DFT results

At the r²SCAN+rVV10 level, a 6-atom Ag cluster on Cu(111) (lowest form found, unreacted with the surface) (remark: this method missed its lab check; a larger cell may hold a lower, longer shape) shows an Eb = [n E_adatom/slab − E_cluster/slab − (n − 1) E_slab]/n of 0.22 eV, an energy required to detach a single atom from the cluster onto the bare surface as an isolated adatom of 0.40 eV, a formation energy per atom with respect to bulk metal of 0.23 eV, a per-atom atomization energy of the supported cluster, to free atoms and the bare surface of 2.95 eV, a fragmentation energy into adsorbed clusters of 4 and 2 atoms of 0.64 eV and a fragmentation energy into adsorbed clusters of 3 and 3 atoms of 0.74 eV.

At the DFT-PBEsol level, a supported Cu_3 cluster on bare TiN(100) (lowest total energy among the structures sampled, no cluster-surface reaction) (remark: the same calculation in r2SCAN+rVV10 missed its lab check) shows an Eb = [n E_adatom/slab − E_cluster/slab − (n − 1) E_slab]/n of 0.72 eV, an energy required to detach a single atom from the cluster onto the bare surface as an isolated adatom of 0.98 eV, a formation energy per atom with respect to bulk metal of 1.44 eV and a per-atom atomization energy of the supported cluster, to free atoms and the bare surface of 2.64 eV.

At the r²SCAN+rVV10 level, Sb_6 on α-cristobalite SiO2(101) with 4.9 F/nm² (lowest total energy among the structures sampled, no cluster-surface reaction) (remark: this method missed its lab check) shows an Eb = [n E_adatom/slab − E_cluster/slab − (n − 1) E_slab]/n of 2.14 eV, an energy required to detach a single atom from the cluster onto the bare surface as an isolated adatom of 2.56 eV, a per-atom atomization energy of the supported cluster, to free atoms and the bare surface of 2.31 eV, a fragmentation energy into adsorbed clusters of 4 and 2 atoms of 1.31 eV and a fragmentation energy into adsorbed clusters of 3 and 3 atoms of 2.71 eV.

At the r²SCAN+rVV10 level, a 5-atom Ru cluster on bare β-Si3N4(0001) (lowest total energy among the structures sampled, no cluster-surface reaction) (remark: this method missed its lab check; the surface is metastable, as it has a lower form) shows an Eb = [n E_adatom/slab − E_cluster/slab − (n − 1) E_slab]/n of 0.10 eV, an energy required to detach a single atom from the cluster onto the bare surface as an isolated adatom of -0.10 eV, a formation energy per atom with respect to bulk metal of 1.25 eV, a per-atom atomization energy of the supported cluster, to free atoms and the bare surface of 5.42 eV and a fragmentation energy into adsorbed clusters of 3 and 2 atoms of -0.73 eV.

At the rev-vdW-DF2 level, Ru3 cluster on H-terminated Si(111) (one H per top Si atom) (putative global minimum, including any reaction with the surface) (remark: the same calculation in r2SCAN+rVV10 missed its lab check; it reacts with the surface, and a lower structure may well be missing) shows an Eb = [n E_adatom/slab − E_cluster/slab − (n − 1) E_slab]/n of 1.17 eV, a formation energy per atom with respect to bulk metal of 1.41 eV and a per-atom atomization energy of the supported cluster, to free atoms and the bare surface of 5.75 eV.

According to r²SCAN+rVV10, an adsorbed cobalt cluster of 6 atoms on single-layer WS2 (lowest total energy among the structures sampled, no cluster-surface reaction) (remark: this method missed its lab check; rests on an intact structure that is metastable against reacting with the surface) has an Eb = [n E_adatom/slab − E_cluster/slab − (n − 1) E_slab]/n of 0.78 eV, an energy required to detach a single atom from the cluster onto the bare surface as an isolated adatom of 1.49 eV, a per-atom atomization energy of the supported cluster, to free atoms and the bare surface of 2.93 eV, a fragmentation energy into adsorbed clusters of 4 and 2 atoms of 1.82 eV and a fragmentation energy into adsorbed clusters of 3 and 3 atoms of 2.20 eV.

According to RPBE, a 6-atom Cu cluster on bare cubic TaN(100), distorted (lowest form found, unreacted with the surface) (remark: the same calculation in r2SCAN+rVV10 missed its lab check; a soft, vacancy-free slab, unlike the real crystal) has an Eb = [n E_adatom/slab − E_cluster/slab − (n − 1) E_slab]/n of 0.58 eV, an energy required to detach a single atom from the cluster onto the bare surface as an isolated adatom of 0.81 eV, a formation energy per atom with respect to bulk metal of 0.74 eV, a per-atom atomization energy of the supported cluster, to free atoms and the bare surface of 2.30 eV, a fragmentation energy into adsorbed clusters of 4 and 2 atoms of 0.98 eV and a fragmentation energy into adsorbed clusters of 3 and 3 atoms of 1.22 eV.

According to r²SCAN+rVV10, a 5-atom Pt cluster on hydroxylated α-Al2O3(0001), with 15.3 bridging OH per nm² (lowest form found, unreacted with the surface) (remark: this method missed its lab check) has an Eb = [n E_adatom/slab − E_cluster/slab − (n − 1) E_slab]/n of 1.75 eV, an energy required to detach a single atom from the cluster onto the bare surface as an isolated adatom of 2.48 eV, a formation energy per atom with respect to bulk metal of 2.37 eV, a per-atom atomization energy of the supported cluster, to free atoms and the bare surface of 3.74 eV and a fragmentation energy into adsorbed clusters of 3 and 2 atoms of 2.89 eV.